monoclinic ordered Cs0.75Rb0.25AlCl4 [#6] / DD-r2SCANH with spin-orbit coupling / calculated band gap 9.19 eV
monoclinic NaCuNiF6 [#4] / r2SCAN+U / calculated band gap 1.19 eV
trigonal AgI (silver iodide) [#156] / HSE06 / calculated band gap 2.25 eV; vs lab value: AgI (phase not stated): band gap 2.8 eV (298 K)
tetragonal AlOF (aluminum oxyfluoride) [#109] / r2SCAN+D4 / calculated band gap 6.02 eV
hexagonal NaLuTe2 [#194] / r2SCAN+rVV10 / calculated band gap 1.35 eV
ReMn3H2 [P-3m1] / PBE / calculated band gap 0.00 eV
trigonal Rb2LuYO4 [#164] / HSE06 with spin-orbit coupling / calculated band gap 5.13 eV
cubic Cs2KAgCl6 [#225] / HSE06 / calculated band gap 1.58 eV
hexagonal LiClO4·3H2O [#186] / evGW0 / calculated band gap 10.23 eV
RbPbThF7 [P21/m] / HSE06 / calculated band gap 6.67 eV
orthorhombic SnRuTe [#31] / r2SCAN / calculated band gap 0.44 eV
tetragonal Ta2NbB2 [#127] / PBE / calculated band gap 0.00 eV